* InGaZnO4 [P2/m], Al on Zn's site next to a vacancy of In, with its cations ordered, on the In site with 6 O neighbours at a mean 2.19 Å, net spin 1 μB at charge -1 and 0 μB at charge -2: DD-r2SCAN (remark: such barriers missed their lab check, and real ones can be far lower) classical electron capture barrier at charge -1 from the configuration coordinate diagram 0.12 eV, Marcus-theory energy barrier to electron capture, initial charge -1 0.15 eV, Marcus barrier for hole capture in charge state -2 0.11 eV
* In2O3 (Ia-3) with P on 6.25% of the In sites (1.9×10²¹ cm⁻³), periodic array of neutral dopants, site beside 6 O, at the undoped r2SCAN lattice, site symmetry 2, no spin-orbit coupling: DFT (r2SCAN) (remark: not checked against measurements; the host is distorted throughout the cell) computed centre of gravity of the impurity band in the band gap above the top of the valence band 0.28 eV, computed onset of the in-gap impurity band (VBM set to zero) 0.05 eV, computed E_top − E_VBM for the impurity band in the gap 0.55 eV, proportion of in-gap impurity band states occupied by electrons 100 %, P site-projected character of the impurity band (IB) within the bandgap 0.0 %, fraction of the in-gap impurity band localized on the nearest neighbors of P 44 %
* diamond-cubic Ge [Fd-3m], Au_Ge, at the measured lattice, charge 0, spin 1/2, about Cs symmetry, nucleus: Ge with 4 Ge at 2.44 to 2.45 Å, 2.44 Å from the atom with the most spin, mean of 2 alike: PBEsol on HSE06 geometries (remark: sensitive to the k-mesh; rough, as it's sensitive to the k-mesh; the isotropic part lacks core polarization) a_iso(⁷³Ge) -6.76 MHz, ⁷³Ge dipolar hyperfine constant T (A∥ = a_iso + 2T) -1.97 MHz
* zinc-blende GaP, nickel diffusing interstitially, path: the lowest for long-range travel, charge 0: DFT (r2SCAN) (remark: not checked against measurements) migration barrier at a hydrostatic volumetric strain of -1.5% 0.655 eV, migration barrier at a hydrostatic volumetric strain of +1.5% 0.674 eV, migration energy at -2% biaxial strain in the (001) plane for the most favorable orientation 0.625 eV, minimum hopping barrier among orientations at ε = -1% under uniaxial stress σ ∥ [110] 0.646 eV, minimum hopping barrier among orientations at ε = +1% under uniaxial stress σ ∥ [110] 0.657 eV
* gas-phase dissociative electron attachment e⁻ + SbH2(OtBu) → SbH2⁻ + OtBu: PBE0-D3(BJ)//ωB97X-D3(BJ) (remark: not checked against measurements) 0 K thermochemical limit for the reaction 1.29 eV
* amorphous In-Ga-Zn oxide (In:Ga:Zn = 3:1:1), O atom (neighbours Ga at 1.88 Å (which has 3 O), In at 2.07 Å (5 O), In at 2.10 Å (6 O); 2.94 Å from the defect) at an O vacancy (charge 0; the missing O was bonded to 2 In, 1 Ga and 1 Zn; nearest metals Ga at 1.4 Å, In at 2.0 Å, In at 2.2 Å, Zn at 2.6 Å and Ga at 3.2 Å): DFT (r2SCAN) (remark: not checked against measurements; a learned potential made the glass; it may ionize in a larger cell; with the core hole its sign may differ) ΔEB(O 1s, initial state) with respect to the pristine-film O average -0.28 eV, O 1s binding energy shift in the initial-state approximation, relative to the same atom without the defect -0.36 eV
* amorphous Ga-Zn oxide (Ga:Zn = 1:1), O atom (neighbours Ga at 1.85 Å (which has 4 O), Zn at 1.93 Å (4 O), Zn at 2.09 Å (3 O), Zn at 2.13 Å (3 O); 3.22 Å from the defect) at an O vacancy (charge 0; the missing O was bonded to 1 Ga and 3 Zn; nearest metals Zn at 1.5 Å, Zn at 1.6 Å, Zn at 1.9 Å, Ga at 1.9 Å and Zn at 3.7 Å): DFT (r2SCAN) (remark: not checked against measurements; a learned potential made the glass; with the core hole its sign may differ) ΔEB(O 1s, initial state) with respect to the pristine-film O average -0.31 eV, O 1s binding energy shift in the initial-state approximation, relative to the same atom without the defect 0.39 eV
* dissociation SiH3Cl* → SiH3* + Cl* on the mixed Ru/Si-terminated RuSi(110) surface (CsCl structure) precovered with 6.2 CO per nm², in-plane cell area 0.97 nm²: harmonic transition-state theory on r2SCAN+rVV10//rev-vdW-DF2 (remark: the same calculation in rev-vdW-DF2 missed its lab check on clean surfaces' barriers) log10(reaction probability per collision from the gas) at 300 °C, site blocking by the layer ignored -1.5
* SiH2Cl2 adsorbed on Si-terminated PtSi(011) (axes b < a < c) precovered with 17.7 Pt per nm², 1.58 nm² cell: optB88-vdW//rev-vdW-DF2 (remark: the same calculation in rev-vdW-DF2 missed its lab check on clean surfaces; an adsorbed state may be short-lived; it may split as it lands; it binds differently on the clean surface) adsorption energy difference from the bare surface (positive if weaker) -0.26 eV
* amorphous-phase In2O3, In atom (neighbours O at 2.04, 2.09, 2.12 and 2.12 Å; nearest metal In at 3.10 Å; 3.42 Å from the defect) at interstitial H (charge +1; as a hydroxyl; nearest metals In at 2.6 Å, In at 2.6 Å, In at 2.6 Å, In at 2.7 Å and In at 2.8 Å): HSE06 on r2SCAN geometries (remark: such values missed their lab check, which had only other elements; a learned potential made the glass) C_Q(¹¹⁵In) 232 MHz, η (EFG) 0.24
* the second transition state in the aqueous cleavage of the Al-N bond of AlCl2(H2O)-NHAl(OH)2(H2O) (a cluster model of AlN) by HCl, 3 further explicit waters, etchant at 1 mol/L, its parts already together, a path on which the metal first binds the new group; at this point: Al-N breaks: B3LYP-D4/C-PCM Al–N distance to the leaving group 3.020 Å, modulus of the imaginary frequency ωi 112 cm^-1
* gas-phase oxidative addition Rh(EtCp)(CO) + H2O → RhH(EtCp)(OH)(CO): r2SCAN-D4//ωB97X-D3(BJ) (remark: the same calculation in ωB97M-V missed its lab check on transition metals' reaction enthalpies) H(products) − H(reactants) at 298 K -76.5 kJ mol⁻¹
* aqueous cleavage of the Si-Si bond of SiH2-SiH2 in the ring SiH2(SiH2)4 (a cluster model of amorphous silicon) by HF, direct mechanism with no adduct intermediate, 3 additional explicit waters, etchant concentration 1 mol/L: ωB97M-V/C-PCM//B3LYP-D4 (remark: this method missed its lab check) ΔG(separated reactants → reactant complex) at 25 °C 30.2 kJ mol⁻¹, G(TS) − G(separated reactants) at 25 °C for forming Si-F, breaking Si-Si and transferring 4 H 115.5 kJ mol⁻¹, Gibbs free energy of the product complex relative to the separated reactants at 25 °C -57.4 kJ mol⁻¹
* amorphous Ga-Zn oxide (Ga:Zn = 1:5), Zn atom (bonded to 4 O; 3.90 Å from the defect) at interstitial H (charge -1; as H on metal; nearest metals Zn at 1.6 Å, Zn at 1.7 Å, Zn at 2.4 Å, Zn at 2.4 Å and Zn at 3.0 Å): DFT (r2SCAN) (remark: such values missed their lab check; a learned potential made the glass; usually not the lowest form at this charge) zinc-67 quadrupolar coupling C_Q -18.7 MHz, η (EFG) 0.80
* beta-Ga2O3 [C2/m], Ge on Ga's site next to interstitial H, charge 0, on the Ga site with 4 O at 1.84 to 1.87 Å: DFT (r2SCAN) Bader charge of one Ga atom 3.6 Å from the defect center (lower value of the 2 types at that distance) 1.91 e, Bader charge of one Ga atom 3.6 Å from the defect center (higher value of the 2 types at that distance) 2.00 e, Bader charge on a single Ga atom at 3.7 Å from the defect centre 1.99 e, Bader charge on a single Ga atom at 3.8 Å from the defect centre 1.91 e, Bader charge on a single Ga atom at 4.2 Å from the defect centre 1.99 e
* lone Ta adatom on a suspended 1H-MoS2 sheet, one layer thick, strained 2% in biaxial tension, with two nearest S vacancies on opposite surfaces, as-landed position, N_sheet = 79 with PBC: r2SCAN+rVV10 E_HOMO − E_vac (atom side) -5.27 eV, ε_LUMO relative to E_vac on the atom's side -4.63 eV
* an O vacancy near the interface of orthorhombic HfO2(100) on amorphous SiO2, 4.5 Å into the orthorhombic HfO2 from interface 1, at a site bonded to 3 Hf: hybrid DFT (HSE06) (remark: one site in one model; this method missed its lab check) 0/-2 CTL referenced to the VBM of amorphous SiO2 5.92 eV, E_CBM(a-SiO2) − ε(0/-2) 1.55 eV
* clean monoclinic HfO2(001) surface, Ta atom (in Cl4Ta; bonded to 4 Cl, and to 2 O of the surface) of reacted TaCl5 (split into Cl4Ta (on Hf and O) and Cl (on Hf)), θ = 0.95 nm⁻²: r2SCAN ΔSCF on r2SCAN+rVV10 geometries (remark: not checked against measurements; the surface is metastable, as it has a lower form; other products may be lower; less sure for a transition metal in a compound) shift in Ta 4f7/2 core ionisation energy relative to tantalum attached to 5 Cl in TaCl5 gas -1.54 eV, initial-state term of ΔEB(Ta 4f7/2) relative to Ta attached to 5 Cl in TaCl5 gas -0.39 eV, Ta 4f7/2 core-level shift minus its initial-state part, relative to Ta bonded to 5 Cl in gas-phase TaCl5 -1.15 eV
* RuCl2(CO)3 on Zn/Ru(0001) at an Zn precoverage of 15.7 atoms/nm², in-plane cell area 1.02 nm²: optB88-vdW//rev-vdW-DF2 (remark: the same calculation in rev-vdW-DF2 missed its lab check on clean surfaces; it may split as it lands) surface binding energy of the adsorbate, Eb (negative if bound) -2.31 eV
* Dy2O3 [Ia-3], Au on Dy's site, on the 24d site with 6 O neighbours at a mean 2.28 Å, with the pure elements as reservoirs: hybrid DFT (HSE06) (remark: the guest's 4f shell is frozen; not checked against measurements) formation energy with the Fermi level at midgap 10.20 eV, preferred defect charge q with the electron chemical potential at mid-gap 0.00 e, E_f(q = +2, EF = E_VBM) 7.95 eV, E_f(q = 0, EF = E_VBM) 10.20 eV, E_f(q = -2, EF = E_VBM) 15.78 eV, E_f(q = -4, EF = E_VBM) 26.24 eV
* reaction cyclo[CH2CH2CH2CHCHCH]* → chd* + H* on Si-terminated hexagonal MoSi2(10-11), chd: 1,3-cyclohexadiene: optB88-vdW//rev-vdW-DF2 (remark: the same calculation in rev-vdW-DF2 missed its lab check) reaction barrier measured from the adsorbed reactant 1.00 eV
* C [Fd-3m], interstitial B, net spin 0 μB at charge -1 and 1 μB at charge -2, in a metastable form at charge -1: hybrid DFT (HSE06) (remark: the same atoms are lower as another defect; such energies were too low in their lab check) vertical electron photoionization energy of the defect in charge state -2 0.61 eV, photon energy of vertical emission on hole capture at charge -2, if radiative 4.68 eV, E_abs for hole photoemission to the valence band from q = -1 (vertical) 5.26 eV
* interstitial C near the interface of SiO2 on the polar faces of 4H-SiC (model 3), 5.0 Å into the amorphous SiO2 from interface 2, the C face, (000-1), of 4H-SiC against SiO2, bonded to 1 O + 1 Si at charge +2, bonded to 1 O + 2 Si at charge -2: DFT (r2SCAN) (remark: one site in one model; shallow levels aren't counted; includes a wider rearrangement of the stack) energetically favoured defect charge q throughout the energy gap of 4H-SiC 0.00 e
* ZrC [Fm-3m], Sn migration by the vacancy mechanism, on C's site, paired with a vacancy of C: DFT (r2SCAN) (remark: not checked against measurements; activation energies built on it missed their lab check) migration barrier in all three dimensions 3.19 eV, energy of the highest solute–vacancy exchange transition state above the lowest-energy solute–vacancy pair 2.32 eV